Crystal & Space group & Case & Functional & Remark & Result \\
\hline
MgO & Fm-3m & -1% uniaxial strain along [001] & PET-OMAD-S (machine-learned potential) & - & energy relative to the unstrained cell 0.755 meV/atom; uniaxial stress, positive in tension -2.639 GPa \\
Ba$_{4}$SiGeS$_{4}$Se$_{4}$ & Pm & -0.75% uniaxial strain along [010] & r2SCAN+D3(BJ)-ATM & - & energy relative to the unstrained cell 0.307 meV/atom; uniaxial stress, positive in tension -0.462 GPa \\
HfAuAl & F-43m & +1% biaxial strain in the (001) plane, other dimensions held & LDA & - & energy relative to the unstrained cell 3.824 meV/atom; mean in-plane stress, positive in tension 3.082 GPa \\
Al$_{2}$AsSb & P-4m2 & -1.2% biaxial strain in the (001) plane & r2SCAN & - & energy relative to the unstrained cell 2.463 meV/atom; mean in-plane stress, positive in tension -1.277 GPa \\
Rb$_{2}$ZrClI$_{3}$Br$_{2}$ & Cm & +3% uniaxial strain along [001], other dimensions held & LDA & - & energy relative to the unstrained cell 2.429 meV/atom; uniaxial stress, positive in tension 0.766 GPa \\
zinc-blende ZnSe & F-43m & +5.4% shear strain between [110] and [001] & vdW-DF3-opt1 & - & energy relative to the unstrained cell 8.027 meV/atom; shear stress 2.104 GPa \\
Y$_{2}$In$_{2}$Se$_{5}$S & Cm & -4.5% uniaxial strain along [001], other dimensions held & r2SCAN+D3(BJ)-ATM & - & energy relative to the unstrained cell 15.04 meV/atom; uniaxial stress, positive in tension -3.869 GPa \\
LaYTa$_{2}$O$_{8}$ & P2 & -2.4% biaxial strain in the (001) plane & SevenNet-0+D3(BJ) (machine-learned potential) & - & energy relative to the unstrained cell 10.38 meV/atom; mean in-plane stress, positive in tension -5.431 GPa \\
SeS$_{2}$ & C2 & +0.5% uniaxial strain along [010] & MACE-MPA-0+D3(BJ) (machine-learned potential) & doubtful: it relaxed to a cell whose proportions differ from the given one's by over 8% & energy relative to the unstrained cell 0.015 meV/atom; uniaxial stress, positive in tension 0.034 GPa \\
Ag$_{2}$HgSnS$_{2}$Se$_{2}$ & Fmm2 & -1.2% biaxial strain in the (001) plane & PBEsol & - & energy relative to the unstrained cell 1.011 meV/atom; mean in-plane stress, positive in tension -0.530 GPa \\
LiNbO3-type MgTiO$_{3}$ & R3c & -0.5% uniaxial strain along [0001] & r2SCAN & - & energy relative to the unstrained cell 0.240 meV/atom; uniaxial stress, positive in tension -1.224 GPa \\
SrHfO3 & Cmcm & +3% biaxial strain in the (010) plane & r2SCAN & - & energy relative to the unstrained cell 22.88 meV/atom; mean in-plane stress, positive in tension 8.872 GPa \\
Zr$_{3}$SiSe & Cmcm & +2.4% biaxial strain in the (001) plane & MACE-MPA-0 (machine-learned potential) & - & energy relative to the unstrained cell 9.185 meV/atom; mean in-plane stress, positive in tension 2.769 GPa \\
Hf$_{3}$PtS$_{3}$Se$_{5}$ & P3m1 & +2% biaxial strain in the (0001) plane, other dimensions held & rVV10 & - & energy relative to the unstrained cell 9.083 meV/atom; mean in-plane stress, positive in tension 2.938 GPa \\
B1 TaC & - & +0.75% shear strain between [001] and [110] & PET-OMAD-S (machine-learned potential) & - & energy relative to the unstrained cell 0.215 meV/atom; shear stress 0.816 GPa \\
B$_{3}$P$_{2}$Sb & P3m1 & +1% biaxial strain in the (0001) plane & PBEsol & - & energy relative to the unstrained cell 2.925 meV/atom; mean in-plane stress, positive in tension 3.426 GPa \\
InAlN$_{2}$ & P3m1 & +1.5% uniaxial strain along [0001], other dimensions held & PET-OMat-S (machine-learned potential) & - & energy relative to the unstrained cell 2.661 meV/atom; uniaxial stress, positive in tension 4.316 GPa \\
InAlSb$_{2}$ & P-4m2 & +0.8% biaxial strain in the (001) plane & MS0 & - & energy relative to the unstrained cell 0.907 meV/atom; mean in-plane stress, positive in tension 0.561 GPa \\
B$_{2}$NP & Pmn2$_{1}$ & -1.5% uniaxial strain along [010] & GFN1-xTB (tight binding) & - & energy relative to the unstrained cell 3.213 meV/atom; uniaxial stress, positive in tension -7.808 GPa \\
MgZnO$_{2}$ & P3m1 & -1% biaxial strain in the (0001) plane & SCAN & - & energy relative to the unstrained cell 1.837 meV/atom; mean in-plane stress, positive in tension -2.260 GPa \\
In$_{2}$TeS$_{4}$ & C2/m & -1.5% biaxial strain in the (001) plane & r2SCAN+D3(BJ) & - & energy relative to the unstrained cell 1.807 meV/atom; mean in-plane stress, positive in tension -0.754 GPa \\
Pb$_{5}$CdS$_{5}$Se & P3m1 & -1% uniaxial strain along [0001] & LDA & - & energy relative to the unstrained cell 0.447 meV/atom; uniaxial stress, positive in tension -0.591 GPa \\
27R-SiC & - & +3% uniaxial strain along [1-100] & SOGGA & - & energy relative to the unstrained cell 12.98 meV/atom; uniaxial stress, positive in tension 13.45 GPa \\
K$_{4}$H$_{2}$ClBr & P2/m & -3% biaxial strain in the (001) plane & PBEsol+D3 & - & energy relative to the unstrained cell 3.988 meV/atom; mean in-plane stress, positive in tension -0.810 GPa \\